a Ge dangling bond (backed by three O) near the interface of GeO2 on Ge(001), 3.6 Å into the amorphous GeO2 from interface 2 by DFT (r2SCAN) (remark: one site in one model; shallow levels aren't counted) -> stable charge across the gap of Ge 0.00 e
Hf(OiPr)4 adsorbed on bare β-Mo2N(001), coverage 0.69 per nm², intact by vdW-DF2 (remark: the same calculation in r2SCAN+rVV10 missed its lab check; counts from the monomer, though the vapour can be largely dimers; the surface is metastable, as it has a lower form) -> adsorption energy (negative if bound) -2.92 eV
β-Si$_3$N$_4$(0001) termination carrying 6.0 NH$_2$ + 6.0 NH per nm², Cl atom (in Cl4Si2; bonded to Si; Cl-Si 2.17 Å) of the adsorbed product of the step N-H* + N-Si(SiCl3)Cl2* → (N)2Si(SiCl3)Cl* + HCl (earlier: Si2Cl6 binds at N-H and loses Cl as HCl; SiCl3 = trichlorosilyl), coverage 0.67 per nm² by PBEsol ΔSCF on r2SCAN+rVV10 geometries (remark: not checked against measurements; the product may have lower forms) -> core-level Cl 2p3/2 binding-energy shift (relative to Cl bonded to Si in gaseous Si2Cl6) -4.21 eV
monoclinic HfO$_2$ (space group P2$_1$/c), nitrogen–silicon defect pair (N$_{O}$–Si$_{Hf}$), charge 0, spin 1/2, on the O site with 4 Hf at a mean 2.20 Å, about C1 symmetry, nucleus: O with 1 Si at 1.65 Å and 2 Hf at 2.07 to 2.16 Å, 2.65 Å from the atom with the most spin by hybrid DFT (HSE06) (remark: this charge is never the stable one) -> principal ¹⁷O hyperfine value (smallest in size) -2.53 MHz, principal ¹⁷O hyperfine value (middle in size) -2.58 MHz, principal ¹⁷O hyperfine value (largest in size) -12.4 MHz, core-polarization part of the isotropic ¹⁷O hyperfine coupling 2.38 MHz
MeCN adsorbed on hydroxylated α-Al2O3(0001), with 15.3 bridging OH per nm², coverage 0.73 per nm², intact by r2SCAN+rVV10 -> deformation energy of the surface 0.27 eV, deformation energy of the adsorbate 0.01 eV, interaction energy of the deformed adsorbate and surface -0.80 eV, nonlocal dispersion term of the adsorption energy -0.19 eV, zero-point energy change on adsorption 0.03 eV, highest harmonic wavenumber of the adsorbate 3111 cm-1
porous organosilicate glass (SiCOH) with two methyl groups to three Si (modelled as Si27C18O45H54), reaction Si-O + HF → Si-F + H-O of one molecule with one Si-O bond, lowest found in a search over such bonds by rev-vdW-DF2 on r2SCAN+rVV10 geometries (remark: barely checked against measurements; the glass is a bond-switching model; probably about 0.2 eV too low, to judge by coupled cluster on molecules) -> transition-state energy (relative to the free gas and the empty glass) 0.63 eV
CH3Cl adsorbed on Ni(111) by RPBE//rev-vdW-DF2 (remark: the same calculation in rev-vdW-DF2 missed its lab check) -> adsorption energy (negative if bound) 0.14 eV, formation energy (against CH4(g), HCl(g) and H2(g)) 1.08 eV
HBr-covered AlN(10$\bar{1}$0) (2.2 HBr/nm², initially bare), 0.93 nm² cell by HSE06//r2SCAN+rVV10 -> highest occupied level of the slab's upper half (relative to vacuum) -7.32 eV, lowest unoccupied level of the slab's upper half (relative to vacuum) -2.87 eV